When Ru substituting for vanadium (Ru_{V}) in niobium vanadium oxide NbVO₅ (space group Pnma, No. 62) (1 of 4 replaced) is calculated with HSE06, the computed widest band gap in the vicinity of the Fermi level is 0.827 eV, the computed occupied-unoccupied gap is 0.000 eV, the total magnetic moment per cell is 1 μB and the largest local spin magnetic moment μ_spin is 0.578 μB. We ran r2SCAN on Br substituting for I (BrI) (site 2 of 2) in potassium scandium thallium iodide K₂ScTlI₆ (space group R3, No. 146) (1 of 24 replaced) and found that its computed widest band gap in the vicinity of the Fermi level is 2.529 eV and its computed occupied-unoccupied gap is 2.529 eV.